## a free-standing (011) film of 8 cation layers cut from polar orthorhombic (Pca21) Hf0.5Zr0.5O2, polar axis c, Hf and Zr in alternate planes, with 1 × (Cl⁻ added on the positive face and H⁺ added on the negative face) per 37 Å² cell
r2SCAN+rVV10 results
remark: not checked against measurements; sensitive to the arrangement of H; the k-mesh can miss a band edge
ionisation energy (polarization's positive face): 8.40 eV
ionisation energy (polarization's negative face): 5.75 eV
electron affinity (polarization's positive face): 4.46 eV
electron affinity (polarization's negative face): 1.81 eV
calculated band gap (counting any surface states): 3.94 eV

## a free-standing (010) film of 6 cation layers cut from polar orthorhombic (Pca21) ZrO2, polar axis c, at -1.5% biaxial strain, bare
r2SCAN+rVV10 results
remark: not checked against measurements; the k-mesh can miss a band edge
ionisation energy (mean of both faces): 7.36 eV
electron affinity (mean of both faces): 3.13 eV
calculated band gap (counting any surface states): 4.23 eV

## unsupported (001) nanosheet comprising 6 cationic layers of orthorhombic Pca21-HfO2, c as the polar axis, negative surface decorated with H⁺ and positive surface with OH⁻, 1 of each per 1×2 cell of area 52 Å²
r2SCAN+rVV10 results
remark: the same calculation in HSE06 missed its lab check; sensitive to the arrangement of H; the k-mesh can miss a band edge
ionisation energy (from the bulk band edge, polarization's positive face): 8.17 eV
ionisation energy (from the bulk band edge, polarization's negative face): 7.42 eV